Simulation summary

alpha-Al2O3 (R-3c, No. 167), Al vacancy, spin state with total moment 2 μB for defect charge +1 and 3 μB for defect charge 0, metastable form of the defect at charge 0 by DD-r2SCAN => total mass-weighted distortion ΔQ (+1/0) 4.93 amu^½ Å, maximum ionic displacement between the +1 and 0 charge states 0.88 Å
wurtzite GaN (P63mc), interstitial W, net spin 2 μB at charge +2 and 1 μB at charge +1, in a metastable form at charge +2 by hybrid DFT (HSE06) => total mass-weighted distortion ΔQ (+2/+1) 8.45 amu^½ Å, maximum ionic displacement between the +2 and +1 charge states 0.48 Å
HfSiO4 (I41/amd), vacancy of O, net spin 0 μB at charge 0 and 1 μB at charge -1 by HISS (remark: one charge is never the lowest (negative U)) => total mass-weighted distortion ΔQ (0/-1) 6.05 amu^½ Å, maximum ionic displacement between the 0 and -1 charge states 0.42 Å
monoclinic HfO2, O-site Se, O site in a shell of 3 Hf, mean radius 2.08 Å, charge states +2 and +1 with net moments of 0 μB and 1 μB respectively by DFT (r2SCAN) (remark: it has rearranged away from the named sites; one charge is never the lowest (negative U)) => total mass-weighted distortion ΔQ (+2/+1) 5.35 amu^½ Å, maximum ionic displacement between the +2 and +1 charge states 0.41 Å
diamond cubic Si (Fd-3m, No. 227), Os at an interstitial site, M_tot = 1 μ_B at q = +1, M_tot = 2 μ_B at q = 0 by DD-r2SCAN => total mass-weighted distortion ΔQ (+1/0) 0.58 amu^½ Å, maximum ionic displacement between the +1 and 0 charge states 0.03 Å
monoclinic ZrO2 (P21/c, No. 14), F at an interstitial site, spin state with total moment 2 μB for defect charge +1 and 1 μB for defect charge 0, metastable form of the defect at charge 0 by DD-r2SCAN (remark: the same atoms are lower as another defect) => total mass-weighted distortion ΔQ (+1/0) 3.05 amu^½ Å, maximum ionic displacement between the +1 and 0 charge states 0.41 Å
alpha-quartz SiO2 (P3221), vacancy of O next to a vacancy of Si, net spin 1 μB at charge +1 and 0 μB at charge 0 by hybrid DFT (HSE06) (remark: one charge is never the lowest (negative U)) => total mass-weighted distortion ΔQ (+1/0) 3.30 amu^½ Å, maximum ionic displacement between the +1 and 0 charge states 0.27 Å
sinoite (Si2N2O), N vacancy, M_tot = 1 μ_B at q = 0, M_tot = 0 μ_B at q = -1 by HISS (remark: the same atoms are lower as another defect) => total mass-weighted distortion ΔQ (0/-1) 2.10 amu^½ Å, maximum ionic displacement between the 0 and -1 charge states 0.25 Å
4H-SiC (P63mc, No. 186), complex of Si-site As and the C vacancy, hk pair with h on the Si sublattice and k on the C sublattice, net magnetic moment 0 μB when the charge is +3 and 1 μB when it is +2 by HISS (remark: the pair isn't bound at some charges) => total mass-weighted distortion ΔQ (+3/+2) 1.89 amu^½ Å, maximum ionic displacement between the +3 and +2 charge states 0.17 Å
ZnGaInO4 (P2/m, No. 10), O-site S, ordered cation arrangement, at the O site with 2 Ga and 2 Zn nearest neighbours, mean distance 1.99 Å, net magnetization 1 μB in charge state +3 and 0 μB in charge state +2, metastable structure in charge state +3 by HISS (remark: one charge is never the lowest (negative U); an unsure charge correction) => total mass-weighted distortion ΔQ (+3/+2) 4.73 amu^½ Å, maximum ionic displacement between the +3 and +2 charge states 0.37 Å
β-Si3N4 (P63/m), interstitial Pt, net spin 0 μB at charge 0 and 1 μB at charge -1 by HISS (remark: one charge is never the lowest (negative U)) => total mass-weighted distortion ΔQ (0/-1) 1.70 amu^½ Å, maximum ionic displacement between the 0 and -1 charge states 0.17 Å
zinc-blende GaAs (F-43m, No. 216), Ga-site Ni, M_tot = 3 μ_B at q = 0, M_tot = 2 μ_B at q = -1 by DD-r2SCAN => total mass-weighted distortion ΔQ (0/-1) 2.37 amu^½ Å, maximum ionic displacement between the 0 and -1 charge states 0.14 Å
oxygen interstitial near the heterointerface of an amorphous Al2O3 film on amorphous InGaZn4O7, 7.0 Å into the amorphous InGaZn4O7 from interface 2, bonded to 1 In + 3 Zn at charge +2, bonded to 1 Ga + 2 In + 1 Zn at charge -2 by hybrid DFT (HSE06) (remark: one site in one model; the defect moves or rebonds away from this site; not converged with the cell's size; this method missed its lab check; includes rebonding) => mass-weighted distortion ΔQ (0/-2) 19.4 amu^½ Å
monoclinic Ga2O3, O-site N, O site with Ga coordination number 3 and average bond distance 1.91 Å, supercell moment 1 μB for charge +2, 0 μB for charge +1, metastable atomic arrangement for charge +1 by DFT (r2SCAN) => total mass-weighted distortion ΔQ (+2/+1) 4.25 amu^½ Å, maximum ionic displacement between the +2 and +1 charge states 0.42 Å
diamond-cubic Ge (Fd-3m), Ir on Ge's site, net spin 1 μB at charge 0 and 0 μB at charge -1 by HISS (remark: the spin is unsure) => total mass-weighted distortion ΔQ (0/-1) 3.64 amu^½ Å, maximum ionic displacement between the 0 and -1 charge states 0.15 Å
zinc-blende GaP (F-43m), Au on Ga's site, net spin 2 μB at charge 0 and 1 μB at charge -1 by HISS (remark: the spin is unsure) => total mass-weighted distortion ΔQ (0/-1) 2.41 amu^½ Å, maximum ionic displacement between the 0 and -1 charge states 0.11 Å